Calculated properties

## Ba6PdAu2Ag (R3), neutral Au vacancy (next to 6 Ba and 1 Pd), 30-atom cell, from the pure elements
MACE-MPA-0 (machine-learned potential) results
formation enthalpy: 1.39 eV

## Pb<sub>4</sub>SSe<sub>2</sub>Te (R3m), neutral Se<sub>Te</sub>, 32 atoms per supercell, pure elements as reference
SevenNet-0 (machine-learned potential) results
formation enthalpy: -0.24 eV